{"formula": "ferroelectric lithium metaniobate", "sg": "R3c", "case": "potassium substitutional on niobium, 12.5% K substitution", "xc": "GGA-PBEsol", "total spin moment per cell [μ_B]": 4, "maximum atom-resolved spin moment [μ_B]": 0.631}
{"formula": "Ni2GeO4", "sg": "Fd-3m", "case": "Sn substituting for Ni, 25% Sn", "xc": "mBJ", "remark": "doubtful: the moment doesn't fit the electron count, so bands are partly filled on this k-mesh", "total spin moment per cell [μ_B]": 5.058, "maximum atom-resolved spin moment [μ_B]": 1.694}
{"formula": "SrBi2O6", "sg": "P-31m", "case": "germanium substitutional on bismuth, 1-in-6 replacement", "xc": "TM", "total spin moment per cell [μ_B]": 0.999, "maximum atom-resolved spin moment [μ_B]": 0.130}
{"formula": "RbLiCdS2", "sg": "I-4m2", "case": "palladium substitutional on lithium, 1-in-5 replacement", "xc": "GGA-PBEsol", "total spin moment per cell [μ_B]": 1, "maximum atom-resolved spin moment [μ_B]": 0.365}
{"formula": "lutetium orthosilicate", "sg": "P21/c", "case": "manganese substitutional on silicon, 1-in-4 replacement", "xc": "r2SCAN+rVV10", "total spin moment per cell [μ_B]": 3, "maximum atom-resolved spin moment [μ_B]": 2.380}
{"formula": "Cu2CoSiO5", "sg": "C2/m", "case": "neutral Si-on-Co antisite, 36-atom cell", "xc": "r²SCAN", "remark": "doubtful", "total spin moment per cell [μ_B]": 15}
{"formula": "Cu2ZnSiS4", "sg": "Pmn21", "case": "Re substituting for Si, 1 in 4", "xc": "r²SCAN", "total spin moment per cell [μ_B]": 1, "maximum atom-resolved spin moment [μ_B]": 0.483}
{"formula": "elpasolite-type K2LiFeF6", "case": "neutral fluorine self-interstitial, calculated in a cell of 30 atoms", "xc": "GGA-PBEsol", "total spin moment per cell [μ_B]": 14, "maximum atom-resolved spin moment [μ_B]": 3.903}
{"formula": "Fr3Cu3As2", "sg": "R-3m", "case": "neutral arsenic-site vacancy, calculated in a cell of 32 atoms", "xc": "r2SCAN+rVV10", "total spin moment per cell [μ_B]": 1, "maximum atom-resolved spin moment [μ_B]": 0.052}
{"formula": "manganese ditelluride", "sg": "P-3m1", "case": "titanium substitutional on manganese, 1-in-9 replacement", "xc": "HSE03", "remark": "doubtful: the k-mesh, or the interpolation on it, may be too coarse", "total spin moment per cell [μ_B]": 26.02}
{"formula": "γ-manganese tetraphosphide", "case": "iron substitutional on manganese (site 2 of 2), 1-in-8 replacement", "xc": "TASK", "total spin moment per cell [μ_B]": 1, "maximum atom-resolved spin moment [μ_B]": 1.065}
{"formula": "Rb2K4SbBi", "sg": "P-6m2", "case": "strontium substitutional on rubidium (next to 3 Bi and 6 K), 25% Sr substitution", "xc": "LDA", "remark": "doubtful", "total spin moment per cell [μ_B]": 0.000, "maximum atom-resolved spin moment [μ_B]": 0.000}
{"formula": "CdCo2F6", "sg": "P-31m", "case": "aluminum substitutional on cobalt, 1-in-6 replacement", "xc": "PBEsol+U", "remark": "doubtful: the moment doesn't fit the electron count, so bands are partly filled on this k-mesh", "total spin moment per cell [μ_B]": 15.04, "maximum atom-resolved spin moment [μ_B]": 2.835}
{"formula": "CdIn2S2Se2", "sg": "C2", "case": "lead substitutional on indium (site 1 of 2), 1-in-10 replacement", "xc": "r2SCAN+rVV10", "total spin moment per cell [μ_B]": 1, "maximum atom-resolved spin moment [μ_B]": 0.169}
{"formula": "Sr2AlNbO6", "sg": "Fm-3m", "case": "Hg substituting for Al, 1 in 4", "xc": "r2SCAN+rVV10", "remark": "doubtful", "total spin moment per cell [μ_B]": 1, "maximum atom-resolved spin moment [μ_B]": 0.276}
{"formula": "FeCl3", "sg": "P1", "case": "Se substituting for Cl (site 3 of 6), 1 in 24", "xc": "LDA", "total spin moment per cell [μ_B]": 1, "maximum atom-resolved spin moment [μ_B]": 3.736}